When BeCdSe2 [Cm] (-0.75% biaxial strain in the (010) plane) is calculated with PBE0, the computed direct band gap is 3.233 eV.
We ran HISS on ordered Cd₀.₄Zn₀.₆S₀.₂Se₀.₈ [R3m] (-4.5% biaxial (112̄0) strain at constant perpendicular cell length) and found that its computed direct band gap is 2.521 eV, its total energy per atom referenced to zero strain is 49.99 meV per atom and its average of the two in-plane principal stresses (tension taken as positive) is -7.993 GPa.
When Ga3AlPAs3 [Pmm2] (+1.5% uniaxial strain along [010]) is calculated with HSE, the computed direct band gap is 1.761 eV.
We ran GLLB-SC on ordered In₀.₅Al₀.₅N [R3m] (under biaxial strain of +0.8% in the (101̄0) plane) and found that its computed direct band gap is 1.751 eV. Measurements on In0.5Al0.5N (alloy, wurtzite, P63mc) find an optical gap of 2.56 eV (film, sputtered on sapphire, degenerate n-type 10^20-10^21 cm-3, Burstein-Moss shifted).
We ran PBE0 on InSbS₃ [Cmc2₁] and found that its computed direct band gap is 2.314 eV.
When InAlPAs [Pmm2] (+1% biaxial strain in the (001) plane) is calculated with HSE, the computed direct band gap is 1.852 eV.
We ran HSE on ordered Sc₀.₇₅Ga₀.₂₅N [Pmmm] and found that its computed direct band gap is 1.595 eV.
We ran HSE on SiSn [Imm2] (-3% uniaxial strain along [001]) and found that its computed direct band gap is 0.375 eV.
We ran GLLB-SC on ZrRu₂Si [Fm3̄m] and found that its computed direct band gap is 0.279 eV.
We ran HSE12 on B3 zinc monoxide (under +3.38% shear between [001] and [110]) and found that its computed direct band gap is 2.837 eV. In experiments on unstrained ZnO (zinc blende, F-43m), the band gap is 3.27 eV.
We ran N12 on Rb₂HfBr₄I₂ [C2/m] (under uniaxial strain of +2.4% in the [010] direction) and found that its computed direct band gap is 2.709 eV.
We ran optB88-vdW on Mg2ZrO4 [C2/m] and found that its computed direct band gap is 3.916 eV.